Computed values

- Co5Pb (space group Cmmm): MACE-MPA-0 (machine-learned potential) bulk modulus B0 157 GPa
- CaSiF6 (space group R-3, #148), uniaxial [0001] strain of +2%, laterally clamped: PBE0 computed minimum vertical band gap 10.44 eV, median optical transition energy E_med 20.18 eV